[rev-vdW-DF2] AlH(CH3)2 adsorbed on Al-terminated Al3Ti(110) precovered with 8.6 CH3 per nm², 1.4 nm² cell (remark: an adsorbed state may be short-lived; the layer has a lower arrangement that the search missed; the layer is metastable): net QTAIM charge on the adsorbate = 0.00 e, work function change upon adsorption, ΔΦ = 0.28 eV, highest-frequency harmonic mode of the adsorbate = 3002 cm^-1
[rev-vdW-DF2] atomic N adsorbed on Ru(0001) precovered with 0.6 cymene per nm², 1.59 nm² cell, cymene: p-cymene: net QTAIM charge on the adsorbate = -0.89 e, work function change upon adsorption, ΔΦ = 0.03 eV, highest-frequency harmonic mode of the adsorbate = 541 cm^-1
[r2SCAN+rVV10] adsorbed OH on bare Ag(111), molecularly adsorbed at 0.87 per nm²: net atoms-in-molecules (Bader) charge on the adsorbate = -0.61 e, adsorption-induced work function change = -0.19 eV, absolute value of the Hirshfeld magnetic moment on the adsorbate = 0.00 μB
[rev-vdW-DF2] SiHCl3 on the Si-terminated (110) surface of Mo3Si precovered with 11.8 N/nm², in-plane cell area 1.35 nm² (remark: the surface itself rearranges; the layer rearranges into a lower form than its reference; may include a further rebuilding of the surface): net QTAIM charge on the adsorbate = -0.01 e, work function change upon adsorption, ΔΦ = -0.35 eV, highest-frequency harmonic mode of the adsorbate = 2238 cm^-1
[rev-vdW-DF2] SiClOCH3 adsorbed on Si-terminated ZrSi2(021) (axes c < a < b): net QTAIM charge on the adsorbate = -0.14 e, ΔΦ upon adsorption (1 adsorbate per 0.92 nm²) = -0.24 eV, highest-frequency harmonic mode of the adsorbate = 3021 cm^-1
[r2SCAN+rVV10] C2H6 adsorbed on bare rutile SnO2(110), coverage 0.78 per nm², intact: net atoms-in-molecules (Bader) charge on the adsorbate = 0.06 e, vacuum level shift upon adsorption = -0.44 eV
[r2SCAN+rVV10] atomic N adsorbed on fluorinated monoclinic ZrO2(001), with 7.5 bridging F per nm², surface coverage 0.93 /nm² (remark: a bond of the surface opens): net atoms-in-molecules (Bader) charge on the adsorbate = -0.52 e, vacuum level shift upon adsorption = 0.15 eV, absolute value of the Hirshfeld magnetic moment on the adsorbate = 0.44 μB
[rev-vdW-DF2] SiH3SiH2 adsorbed on the F-precovered (16.9 nm⁻²), Si-terminated (112) surface of tetragonal WSi2, in-plane cell area 1.24 nm² (remark: the surface itself rearranges; the layer rearranges into a lower form than its reference; may include a further rebuilding of the surface): net QTAIM charge on the adsorbate = 0.36 e, work function change upon adsorption, ΔΦ = -0.39 eV, highest-frequency harmonic mode of the adsorbate = 2206 cm^-1